First-principles data

formula  system  functional  remark  ΔH vs. AbbA BccB stacking (energy at zero pressure) [meV per unit cell]  distance from the top atomic plane of the lower layer to the bottom atomic plane of the upper layer [Å]
R-type GaS bilayer shifted halfway from AbbA BccB to AbbA CaaC stacking  under a vertical pressure of 2 GPa, sites lettered from the bottom, anions in capitals  optB86b-vdW  not checked against measurements  28.59  2.962